Crystal & Space group & Case & Theory & Remark & Result \\
\hline
InGaZnO₄ & P2/m & hafnium–oxygen complex (Hf_In–Oᵢ), cation-ordered model, 6-fold O-coordinated In site, mean neighbour distance 2.19 Å, spin moment 1 μB at charge +2 and 0 μB at charge +1 & HSE06 + one-dimensional multiphonon theory & other routes probably dominate; such values missed their lab check badly, and real capture can be far faster & electron capture cross section by direct multiphonon emission at room temperature for the defect in charge state +2 5.9e-20 cm²; electron capture cross section by direct multiphonon emission at 150 K for the defect in charge state +2 1.9e-20 cm²; electron capture cross section by direct multiphonon emission at 450 K for the defect in charge state +2 1.2e-19 cm²; electron capture coefficient Cn at room temperature by direct multiphonon capture, initial charge state +2 1.4e-12 cm³/s; Eσ for electron capture near 300 K, initial charge state q = +2 0.05 eV \\
zinc-blende GaAs & F-43m & As on Ga's site next to interstitial H, net spin 0 μB at charge +1 and 1 μB at charge 0, in a metastable form at charge +1 & DD-r²SCAN + one-dimensional multiphonon theory with HSE06 coupling & one charge is never the lowest (negative U); from an extrapolated curve; other routes probably dominate; such values missed their lab check badly, and real capture can be far faster & electron capture cross section by direct multiphonon emission at room temperature for the defect in charge state +1 8.1e-22 cm² \\
wurtzite GaN & P63mc & Cd on Ga's site next to Cd on Ga's site, net spin 1 μB at charge -1 and 0 μB at charge -2 & DD-r²SCAN + one-dimensional multiphonon theory with HSE06 coupling & the pair isn't bound at some charges; from an extrapolated curve; other routes probably dominate; such values missed their lab check badly, and real capture can be far faster & direct non-radiative multiphonon capture cross-section for holes at room temperature, defect initially in charge state -2 1.7e-20 cm² \\
monoclinic HfO₂ & P2₁/c & silicon–vacancy complex (Si_Hf–V_O), O site type: 3 × Hf at mean 2.08 Å, spin polarization 0 μB at q = -2 and 1 μB at q = -3, metastable minimum used for q = -3 & HSE06 + one-dimensional multiphonon theory & it has rearranged away from the named sites; one charge is never the lowest (negative U); such values missed their lab check badly, and real capture can be far faster & electron capture cross section by direct multiphonon emission at room temperature for the defect in charge state -2 2.9e-20 cm²; electron capture cross section by direct multiphonon emission at 150 K for the defect in charge state -2 1.3e-22 cm²; electron capture cross section by direct multiphonon emission at 450 K for the defect in charge state -2 3.2e-19 cm²; electron capture coefficient Cn at room temperature by direct multiphonon capture, initial charge state -2 2.7e-13 cm³/s; Eσ for electron capture near 300 K, initial charge state q = -2 0.17 eV \\
4H-SiC & - & oxygen–scandium complex (O_C–Sc_Si), hexagonal C site plus cubic (k) Si site, M(q = 0) = 1 μ_B, M(q = -1) = 0 μ_B & DD-r²SCAN + one-dimensional multiphonon theory with HSE06 coupling & such values missed their lab check badly, and real capture can be far faster & electron capture cross section by direct multiphonon emission at room temperature for the defect in charge state 0 7.9e-15 cm² \\
beta-Si₃N₄ & - & phosphorus–phosphorus complex (P_Si–P_Si), total magnetic moment 1 μB for q = +1 and 0 μB for q = 0, metastable configuration at q = +1 & r²SCAN + one-dimensional multiphonon theory with HSE06 coupling & it has rearranged away from the named sites; one charge is never the lowest (negative U); such values missed their lab check badly, and real capture can be far faster & direct non-radiative multiphonon capture cross-section for holes at room temperature, defect initially in charge state 0 6.3e-16 cm² \\
cubic Y₂O₃ & - & cobalt incorporated on the yttrium sublattice (Co_Y), Y site in a shell of 6 O, mean radius 2.28 Å, charge states 0 and -1 with net moments of 4 μB and 3 μB respectively & r²SCAN + one-dimensional multiphonon theory with HSE06 coupling & the carrier changes its orbital on the way; a real capture probably passes through an excited state; the host also self-traps holes; from an extrapolated curve; near or past the s-wave limit, so it only shows fast capture; such values missed their lab check badly, and real capture can be far faster & direct non-radiative multiphonon capture cross-section for holes at room temperature, defect initially in charge state -1 1.7e-14 cm² \\
HfZrO4 & Pc & N on O's site, on the O site with 2 Hf + 2 Zr neighbours at a mean 2.19 Å, net spin 1 μB at charge +4 and 0 μB at charge +3 & DD-r²SCAN + one-dimensional multiphonon theory with HSE06 coupling & it has rearranged away from the named sites; one charge is never the lowest (negative U); the host also self-traps holes; from an extrapolated curve; the repulsion is overstated; such values missed their lab check badly, and real capture can be far faster & direct non-radiative multiphonon capture cross-section for holes at room temperature, defect initially in charge state +3 5.8e-19 cm² \\
β-Ga₂O₃ & - & vacancy–hydrogen complex (V_Ga–Hᵢ), Ga site type: 4 × O at mean 1.84 Å, spin polarization 1 μB at q = -1 and 0 μB at q = -2, metastable minimum used for q = -2 & HISS + one-dimensional multiphonon theory with HSE06 coupling & the host also self-traps holes; from an extrapolated curve; other routes probably dominate; such values missed their lab check badly, and real capture can be far faster & direct non-radiative multiphonon capture cross-section for holes at room temperature, defect initially in charge state -2 6e-18 cm² \\
anatase TiO2 & I41/amd & Co on Ti's site, net spin 4 μB at charge -1 and 3 μB at charge -2 & r²SCAN + one-dimensional multiphonon theory with HSE06 coupling & a real capture probably passes through an excited state; from an extrapolated curve; such values missed their lab check badly, and real capture can be far faster & electron capture cross section by direct multiphonon emission at room temperature for the defect in charge state -1 4.9e-16 cm² \\
baddeleyite (ZrO₂) & - & interstitial carbon atom (Cᵢ), total magnetic moment 0 μB for q = 0 and 1 μB for q = -1, metastable configuration at q = 0 & r²SCAN + one-dimensional multiphonon theory with HSE06 coupling & one charge is never the lowest (negative U); such values missed their lab check badly, and real capture can be far faster & electron capture cross section by direct multiphonon emission at room temperature for the defect in charge state 0 1.3e-14 cm² \\
zinc-blende ZnSe & F-43m & vacancy of Zn, net spin 1 μB at charge +1 and 0 μB at charge 0 & r²SCAN + one-dimensional multiphonon theory with HSE06 coupling & the same atoms are lower as another defect; the spin is unsure; one charge would lose its carrier to a band; depends on the cell's size; such values missed their lab check badly, and real capture can be far faster & direct non-radiative multiphonon capture cross-section for holes at room temperature, defect initially in charge state 0 2.3e-15 cm² \\
wurtzite AlN & P63mc & Cr on Al's site, net spin 2 μB at charge +1 and 3 μB at charge 0 & HSE06 + one-dimensional multiphonon theory & the carrier changes its orbital on the way; from an extrapolated curve; other routes probably dominate; such values missed their lab check badly, and real capture can be far faster & electron capture cross section by direct multiphonon emission at room temperature for the defect in charge state +1 1.4e-24 cm²; electron capture cross section by direct multiphonon emission at 150 K for the defect in charge state +1 1.4e-24 cm²; electron capture cross section by direct multiphonon emission at 450 K for the defect in charge state +1 3.8e-24 cm²; electron capture coefficient Cn at room temperature by direct multiphonon capture, initial charge state +1 3e-17 cm³/s; Eσ for electron capture near 300 K, initial charge state q = +1 0.03 eV \\